Simulation summary

Formula, Symmetry, Case, Theory, Remark, Result
trigonal Nb2CBi, "P-3m1, trigonal", (0001) slab, DFT (r2SCAN), "on (0001), next to Bi", barrier to splitting gaseous H2O in r2SCAN 2.89 eV; barrier to splitting adsorbed H2O in r2SCAN 3.00 eV; transition-state energy for splitting H2O in r2SCAN 2.89 eV; energy of H2O's fragments side by side in r2SCAN 1.87 eV
orthorhombic nickel copper germanide NiCu35Ge4, "Pmm2, orthorhombic", (0 0 1) slab, DFT (r2SCAN), "on the Cu side of (001), next to Cu", barrier to splitting gaseous H2O in r2SCAN 0.37 eV; barrier to splitting adsorbed H2O in r2SCAN 0.93 eV; transition-state energy for splitting H2O in r2SCAN 0.37 eV; energy of H2O's fragments side by side in r2SCAN -0.62 eV
orthorhombic Ni2Cu intermetallic, "Pmmn, orthorhombic", (0 0 1) slab, DFT (r2SCAN), "on (001), O next to Cu, H to Cu and Ni", barrier to splitting gaseous H2O in r2SCAN 0.30 eV; barrier to splitting adsorbed H2O in r2SCAN 0.77 eV; transition-state energy for splitting H2O in r2SCAN 0.3 eV; energy of H2O's fragments side by side in r2SCAN -0.62 eV
NiAlO2, C2/m, (10-1) surface, DFT (r2SCAN), "on (10−1), with the saddle 0.46 eV below the gas", barrier to splitting gaseous H2O in r2SCAN 0.00 eV
K16Cd8OTe15, Pmn21, (010) surface, "the study of a molecule's splitting in DFT (r2SCAN, on a path from the gas that only a learned potential relaxed)", on (010), barrier to splitting gaseous H2O in r2SCAN 0.00 eV
trigonal HgTi4Hf2C4Cl3, "P-3m1, trigonal", (0001) slab, DFT (r2SCAN), "on the Cl side of (0001), O next to Ti, H to C and Ti", barrier to splitting gaseous H2O in r2SCAN 0.11 eV; barrier to splitting adsorbed H2O in r2SCAN 0.79 eV; transition-state energy for splitting H2O in r2SCAN 0.11 eV
monoclinic Sn3GaCuMgAs6, "P21, monoclinic", (0 0 1) slab, DFT (r2SCAN), "on (001), with the saddle 0.50 eV below the gas", barrier to splitting gaseous H2O in r2SCAN 0.00 eV
tetragonal Ta2WPt intermetallic, "P4/nmm, tetragonal", (0 0 1) slab, DFT (r2SCAN), "on (001), next to Pt", barrier to splitting gaseous H2O in r2SCAN 0.26 eV; barrier to splitting adsorbed H2O in r2SCAN 0.76 eV; transition-state energy for splitting H2O in r2SCAN 0.26 eV; energy of H2O's fragments side by side in r2SCAN -0.57 eV